AlKMo₂O₈ [P3̄m1, trigonal], (0001) in-plane biaxial strain of +1.2%; GGA-PBE; strain normal to the (0001) plane -1.020 %
AlAsInSb [P3m1, trigonal]; GGA-PBE; lattice constant a 4.381 Å; lattice constant c 7.185 Å; density 4.707 g/cm³; mean distance to the nearest neighbour 2.591 Å
stage-2 C₁₂Li, uniaxially strained by -1.2% along [11̄00]; PBE+D3(BJ); lattice constant a 4.253 Å; lattice constant c 6.976 Å; density 2.280 g/cm³; mean distance to the nearest neighbour 1.489 Å; shortest distance from Li to its first shell of neighbours 2.330 Å; longest distance from Li to its first shell of neighbours 2.340 Å [experiment: unstrained C12Li (second-stage graphite intercalation compound, P6/mmm): a = 4.288, c = 7.065 Å]
moncheite (PtTe₂), fixed VTe₂ cell; vdW-DF-cx (remark: doubtful); mean Fermi velocity 6.037 10⁵ m/s